DFT results

crystal & space group & system & method & result \\
\hline
MgZnTeSe & R3m & conduction electrons & HSE06 + spin-orbit coupling & highest power factor over relaxation time (with a coefficient of at least 100 microvolt per K, 300 K) 1.6 ×10¹⁰ W/(m K² s); highest power factor over relaxation time (with a coefficient of at least 100 microvolt per K, 600 K) 4.5 ×10¹⁰ W/(m K² s) \\
cesium lead tribromide & P4/mbm & conduction electrons & r2SCAN + spin-orbit coupling & highest power factor over relaxation time (with a coefficient of at least 100 microvolt per K, 600 K) 5.2 ×10¹⁰ W/(m K² s); highest power factor over relaxation time (with a coefficient of at least 100 microvolt per K, 900 K) 11 ×10¹⁰ W/(m K² s) \\